Boltzmann equation in the hybrid HSE06 gives K₅CuO₄ [No. 2] a coherence (tunnelling) conductivity normalised to total κL at 300 K (HSE06 + BTE) of 31.31 %, a max-to-min anisotropy ratio of the phonon thermal conductivity at 300 K from HSE06 BTE calculations of 1.53, a lowest directional lattice thermal conductivity at 300 K from the Boltzmann transport equation with HSE06 of 0.87 W/m·K, an avg. phonon linewidth/frequency (300 K, BTE, HSE06) of 5.58 % and an orientation-averaged phonon thermal conductivity at 300 K calculated with the HSE06 hybrid functional of 1.1 W/m·K.

Boltzmann equation in the hybrid HSE06 gives Ba₂CuO₃ [No. 71] a coherence (tunnelling) conductivity normalised to total κL at 300 K (HSE06 + BTE) of 4.46 % and an avg. phonon linewidth/frequency (300 K, BTE, HSE06) of 3.28 %.

Boltzmann equation in the hybrid HSE06 predicts that TlBaMg₃V₃O₁₂ [No. 74] has a coherence (tunnelling) conductivity normalised to total κL at 300 K (HSE06 + BTE) of 31.94 %, a max-to-min anisotropy ratio of the phonon thermal conductivity at 300 K from HSE06 BTE calculations of 1.08, a lowest directional lattice thermal conductivity at 300 K from the Boltzmann transport equation with HSE06 of 1.51 W/m·K, a mean relative phonon linewidth at 300 K (HSE06) of 4.4 % and an average κL at 300 K (HSE06, BTE) of 1.55 W/m·K.

Boltzmann equation in the hybrid HSE06 predicts that Na3In2Hf4N8F [R-3m] has a coherence (tunnelling) conductivity normalised to total κL at 300 K (HSE06 + BTE) of 2.81 %, a κL,max/κL,min (HSE06, 300 K) of 7.2, a smallest principal value of the lattice thermal conductivity tensor at 300 K (HSE06) of 1.78 W/m·K, a mean relative phonon linewidth at 300 K (HSE06) of 1.8 % and an average κL at 300 K (HSE06, BTE) of 9.15 W/m·K.